gas-phase reaction RhH(CO)4 → RhH(CO)3 + CO by RPBE//PBE0-D3(BJ) (remark: not checked against measurements) => 298 K enthalpy of reaction 65.2 kJ mol⁻¹
wurtzite GaN doped with 8.33% Sc on the cation sites, (0001) film at +1% biaxial strain, one quasi-random Ga44Sc4N48 cell, single domain by DFT (r2SCAN) (remark: not checked against measurements) => piezoelectric stress coefficient e$_{33}$ 1.09 C/m2, piezoelectric stress coefficient e$_{31}$ -0.35 C/m2, piezoelectric stress coefficient e$_{15}$ -0.22 C/m2, thin-film piezoelectric stress constant e31,f (clamped) -0.68 C/m2
a-SiO$_2$ with a surface OH coverage of 4.1 per nm², reaction O-H* + HfCp(OMe)3 → O-Hf(OMe)3* + CpH (HfCp(OMe)3 = (cyclopentadienyl)trimethoxohafnium), 1.45 nm² cell by r2SCAN+rVV10 (remark: this method missed its lab check on barriers; one patch of a glass that a learned potential made; the reference surface relaxed to a lower form; the slab has a lower form) => saddle-point energy relative to the isolated reactants -0.41 eV
the gas-phase dissociative ionization e⁻ + SiCl(NMe2)3 → SiCl(NMe2)2⁺ + NMe2 + 2 e⁻ by r2SCAN-D4//ωB97X-D3(BJ) (remark: not checked against measurements) => thermochemical reaction threshold ΔE(0 K) 9.70 eV
cubic titanium carbide in Fm-3m, H bound to the Ti vacancy, H next to 5 Ti, host C displaced off the lattice sites by RPBE on rescaled r2SCAN geometries (remark: not checked against measurements; the lone vacancy reconstructs, with host C displaced off the lattice sites) => binding energy of interstitial hydrogen to the vacancy excluding ZPE (positive for attraction) 1.63 eV, trapping energy of interstitial hydrogen at the vacancy (positive if trapping is favourable, including r2SCAN zero-point energy) 1.77 eV
gaseous [GaCl2(OAc)]2 by PBE0-D3(BJ) => permanent electric dipole moment 0.02 D, energy of the highest-lying occupied molecular orbital -9.04 eV, calculated HOMO/LUMO gap, ΔE$_H$-L 7.24 eV, zero-point correction 291.4 kJ mol⁻¹, standard-state entropy at 298 K 601 J/(mol K), harmonic frequency of the strongest IR band 1638 cm⁻¹
the first transition state in the aqueous cleavage of the Zn-O bond of Zn(OH)(H2O)2-OSn(OH)3 (a cluster model of an oxide of In, Ga, Zn or Sn, such as IGZO or ITO) by HF with H3O⁺, 3 further explicit waters, etchant at 1 mol/L, its parts already together, a path on which the metal first binds the new group; at this point: Zn-F forms by ωB97M-V/SMD//B3LYP-D4 => Zn(central)–O(leaving) Wiberg index 0.17, IAO charge on the central Zn atom 1.58 e, IAO charge q(O) of the leaving atom -0.97 e
oxygen vacancy in amorphous In–Ga–Zn–O (In:Ga:Zn = 1:4:1), 174-atom sample no. 5, Fermi level at the conduction band minimum, against ½O2 by DFT (r2SCAN) (remark: a learned potential made the glass; not checked against measurements) => ΔE$_f$(min) + ΔE$_m$(long-range) for charge state +2 3.72 eV